First-principles data

Within r²SCAN+rVV10, LaNdSe3 in Pnma is found to have a volume of 27.4 A^3/atom.
hexagonal MnNiGa was studied in DFT (r2SCAN), where its G equals 67 GPa and its E equals 174 GPa.
YNb15B16 in Cmm2 was studied in DFT (r2SCAN), where its bulk modulus B equals 256 GPa.
Within DFT (r2SCAN), the (0001) surface of Zr3C2Bi in P63/mmc is found to have a specific surface energy of 0.94 J m⁻².
Within hybrid DFT (HSE06), Pb2SnO4 in Pbam is found to have a calculated bandgap of 3.23 eV.
Within DFT (r2SCAN), rhombohedral LaGaO3 in R-3c is found to have a calculated density of 7.23 g/cm3, an E_hull (compound itself excluded from the hull) of -15 meV/atom and a cohesive energy of 6.02 eV/atom. Experiment gives LaGaO3 (perovskite, Pnma) a density of 7.208 g/cm³ (from unit-cell volume).
Within DFT (r2SCAN), a neutral Sr-site vacancy (V_Sr) in SrAgSn in Pnma (Sr-rich) is found to have a formation enthalpy of 3.08 eV.
Within DFT (r2SCAN), MnCo in Pm-3m is found to have a calculated density of 8.25 g/cm3, an E_hull (compound itself excluded from the hull) of 70 meV/atom, a cohesive energy of 4.08 eV/atom and an electronic density of states at the Fermi level N(EF) of 0.74 per eV per atom.